## ScAg₄/3C-SiC(001) stack
r2SCAN with HSE06 band edges results
remark: this method failed its lab check
electron barrier height: 0.40 eV
hole barrier height: 1.82 eV

## Ni₂Si/Si(001) stack, with Ti segregated at the interface
r2SCAN with HSE06 band edges results
remark: this method failed its lab check
electron barrier height: 0.45 eV
hole barrier height: 0.67 eV

## cubic TaIr₃(111)/rhombohedral Al₂O₃(0001) interface
r2SCAN+rVV10 with HSE06 band edges results
remark: this method failed a lab check: a barrier's change between two metals on one substrate
electron barrier height: 4.08 eV
hole barrier height: 4.12 eV

## orthorhombic Ti₃B₄(001)/rhombohedral BaTiO₃(112̄0) interface
r2SCAN+rVV10 with HSE06 band edges results
remark: this method failed a lab check: a barrier's change between two metals on one substrate
electron barrier height: 0.30 eV
hole barrier height: 3.37 eV

## bcc W(110)/γ-AgI(110) interface
r2SCAN+rVV10 with HSE06 band edges results
remark: this method failed a lab check: a barrier's change between two metals on one substrate
electron barrier height: 0.25 eV
hole barrier height: 2.03 eV

## single-layer WSSe (Se side down) supported on Nb₂CS₂
r2SCAN+rVV10 with HSE06 band edges results
remark: this method failed a lab check: a barrier's change between two contacts, against spectra
electron barrier height: 1.942 eV
hole barrier height: -0.012 eV

## Rh/Si(111) stack
r2SCAN with HSE06 band edges results
electron barrier height: 0.59 eV
hole barrier height: 0.53 eV
measured: Rh on Si: Schottky barrier for electrons = 0.72 eV ((111) face, n-type Si, polycrystalline metal, I-V)

## Co(0001)/CaF₂(111) interface
r2SCAN+rVV10 with HSE06 band edges results
electron barrier height: 3.74 eV

## single-layer WSSe (Se side down) supported on TaN(110)
r2SCAN+rVV10 with HSE06 band edges results
remark: this method failed a lab check: a barrier's change between two contacts, against spectra
electron barrier height: 0.66 eV
hole barrier height: 1.27 eV

## cubic CoSi(110)/monoclinic PbTi₃O₇(100) interface
r2SCAN+rVV10 with HSE06 band edges results
remark: this method failed a lab check: a barrier's change between two metals on one substrate
electron barrier height: 0.97 eV
hole barrier height: 2.32 eV

## TiSi/3C-SiC(001) stack
r2SCAN with HSE06 band edges results
remark: this method failed its lab check
electron barrier height: 0.36 eV
hole barrier height: 1.86 eV

## B2 ErMg(100)/cubic PtP₂(100) interface
r2SCAN+rVV10 with HSE06 band edges results
remark: this method failed a lab check: a barrier's change between two metals on one substrate; 4f levels left out
electron barrier height: 1.05 eV
hole barrier height: 0.71 eV

## Ca₂N/c-BN(110) stack
r2SCAN with HSE06 band edges results
remark: this method failed its lab check
electron barrier height: 2.06 eV
hole barrier height: 3.72 eV

## Pd on AlN(0001)
r2SCAN with HSE06 band edges results
remark: this method failed its lab check
electron barrier height: 3.19 eV
hole barrier height: 2.42 eV

## VNi3 on Ge(111)
r2SCAN with HSE06 band edges results
remark: this method failed its lab check
electron barrier height: 0.63 eV
hole barrier height: 0.02 eV

## Ru(0001)/SrO(001) interface
r2SCAN+rVV10 with HSE06 band edges results
electron barrier height: 3.00 eV